First-principles data

With r²SCAN with HSE06 band edges, we obtain for La substituting for Sr in B1 Ca1 N3 Sr2 in P4/mmm (in the growth that favours it most) a formation energy with Fermi level in mid gap of 0.00 eV.
With DFT-r2SCAN, we obtain for the (10-10) face of Ag2 Cr1 O2 in P-3m1 (AgO termination above Cr) an outer atoms move out from slab middle (Ag) of -0.25 Å and an outer atoms move out from slab middle (O) of -0.01 Å.
Calculations on Ni substituting for Cd in zinc-blende cadmium(II) telluride (in the growth that favours it most) with r²SCAN+rVV10 with HSE06 band edges (remark: further charges may be stable) yield a formation energy with Fermi level at valence band top (charge +1) of 0.95 eV, a formation energy with Fermi level at valence band top (charge 0) of 0.83 eV, a formation energy with Fermi level at valence band top (charge -1) of 1.99 eV and a formation energy with Fermi level at valence band top (charge -2) of 4.11 eV.
With r²SCAN+U, we obtain for the (0001) face of tusionite (MnSn(BO3)2) (half a layer of Mn termination above BO3) an outer atoms move out from slab middle (Mn) of -0.61 Å.
With r²SCAN with HSE06 band edges, we obtain for F on O's site in RbZr2(PO4)3 in R-3c (site 36f at 0.05 0.21 0.2) a transition level above valence band (+1/-1) of 4.27 eV and a transition level below conduction band (+1/-1) of 2.06 eV.
Calculations on an Ag antisite on the In site in delafossite silver indium oxide (in equilibrium with the phases into which the crystal would decompose) with r²SCAN with HSE06 band edges yield a formation energy with Fermi level at valence band top (charge +2) of 0.70 eV, a formation energy with Fermi level at valence band top (charge +1) of 0.78 eV, a formation energy with Fermi level at valence band top (charge 0) of 1.26 eV, a formation energy with Fermi level at valence band top (charge -1) of 2.60 eV and a formation energy with Fermi level at valence band top (charge -2) of 4.77 eV.
Calculations on the (100) face of potassium hexabromostannate(IV) (K2SnBr6) in P4/mnc (half a layer of Br termination above half a layer of Br and K2SnBr2, from the bulk band edges) with DFT-HSE06 yield an ionization potential of 7.63 eV.
With DFT-r2SCAN, we obtain for the (010) face of Ag1 Al1 S1 Se1 in Cc (S termination above Al) a surface energy of 0.51 J/m2.
Calculations on Nb substituting for W in Ac1 O6 Tm1 W1 in P312 with r²SCAN with HSE06 band edges yield a zero phonon line (electron capture at charge 0) of 3.60 eV, a relaxation energy (electron capture at charge 0) of 1.39 eV, a mean phonon energy (electron capture at charge 0) of 41 meV, a lower bound on the Huang Rhys factor (electron capture at charge 0) of 33.7, a classical barrier to nonradiative capture (electron capture at charge 0) of 0.88 eV and an emission peak if radiative (electron capture at charge 0) of 2.21 eV.
With DFT-HSE06, we obtain for Si substituting for Al in Ag2 Al1 Ga1 Te4 in I-4 (remark: further charges may be stable) a transition level above valence band (+1/-1) of 1.33 eV and a transition level below conduction band (+1/-1) of 0.31 eV.
Calculations on the Mg-Y pair (Mg_Hf–Y_Zr) in ordered Hf0.5Zr0.5O2 in Pc (an ordered alloy) with DFT-r2SCAN (remark: the host may rearrange around Mg_Hf–Y_Zr(0); the host may rearrange around Mg_Hf(+1); a lower state of Mg_Hf(+1) may be missing) yield a binding energy (positive if they attract) (Mg_Hf(+1) + Y_Zr(-1) → Mg_Hf–Y_Zr(0)) of 0.78 eV.
Calculations on Cr substituting for Si in high-barium disilicate (site 8f at 0.07 0.11 0.77) with r²SCAN with HSE06 band edges yield a unpaired electrons (charge +2) of 0.00, a unpaired electrons (charge +1) of 1, a unpaired electrons (charge 0) of 2, a unpaired electrons (charge -1) of 3 and a unpaired electrons (charge -2) of 4.